First-principles data

WSTe [P-6m2], under -1.2% of biaxial strain in the (0001) plane by HSE06 => theoretical widest DOS gap near the Fermi level EF 0.207 eV, theoretical occupied-unoccupied gap 0.207 eV
high-temperature LaBO₃ by PBE => smallest interatomic separation 1.377 Å
InBiSe₃ [R3m, No. 160], freestanding sheet, thickness 1 layer by PBE+D3(BJ) => cleavage energy 0.39 J m⁻²
Sb₄Se₃Te₂S [Cm, No. 8] by PBEsol+D3 => E_mix (ref. Sb₄Se₃Te₃ and Sb₄Se₃S₃, both P1̄) 5.265 meV/atom
Sc₅Si₃ [P6₃/mcm, No. 193], neutral silicon-site vacancy, supercell size: 32 atoms, chemical potential limit: Sc-rich by PBEsol => formation energy E_f 1.00 eV
ZrHfO₄ [Pc, No. 7] by SevenNet-0 (machine-learned potential) => volume per atom 11.5 Å^3/atom
Fe₃Re(0001) surface [P6₃/mmc, No. 194], 10.0 Å slab by LDA (remark: doubtful: it includes the strain energy of another functional's geometry) => γ_surf 3.83 J m⁻²
Ni₂KSe₂ [I4/mmm, No. 139], neutral potassium-site vacancy, 25-atom cell, μi = μi(pure element) by PBEsol => formation energy E_f 1.73 eV
SrBaF₄(100) surface [P4/nmm, No. 129], 4.2 Å slab by PBEsol => ionization potential 6.94 eV
Al₂Ga₃AsSb₄(100) surface [Imm2, No. 44], 4.3 Å slab by PBEsol => ionization potential 4.94 eV
Cu₆Pt(100) surface [C2/m, No. 12], 12.9 Å slab by PBEsol (remark: doubtful: it includes the strain energy of another functional's geometry) => γ_surf 1.70 J m⁻²
Si₂N₂O [Cmc2₁, No. 36], phosphorus incorporated on the oxygen sublattice, 16.7% P substitution by WC => total spin moment per cell 1 μB, maximum atom-resolved spin moment 0.315 μB